{"compound": "Si(100)-(2×1), with one NH2 and one H on each dimer, and every NH2 on the same side of the row", "system": "band of the Hf-Cl stretch of Cl bonded to Hf (mixed with the motion of the slab's own bonds; the higher in wavenumber of 2 such; one mode per cell) at the reacting site after the step N-H* + HfCl4 → N-HfCl3* + HCl, 1.2 nm² cell", "method": "rev-vdW-DF2", "remark": "not checked against measurements; the product may have lower forms; less sure, as it couples to atoms that were held", "IR intensity per cell from the dynamic dipole normal to the surface [km/mol]": 28}
{"compound": "amorphous SiO2 with 4.1 OH/nm²", "system": "band of the bend of OH bonded to Si (mixed with the rock of CH3 bonded to N; 2 modes per cell) at the reacting site after the step O-H* + O-Hf(C5H5)(NMe2)2* → (O)2Hf(C5H5)(NMe2)* + HNMe2 (earlier: HfCp(NMe2)3 binds at O-H and loses NMe2 as HNMe2), 1.5 nm² cell", "method": "r2SCAN+rVV10", "remark": "not checked against measurements; one small patch, and a learned potential made the glass; the product may have lower forms", "IR intensity per cell from the dynamic dipole normal to the surface [km/mol]": 64}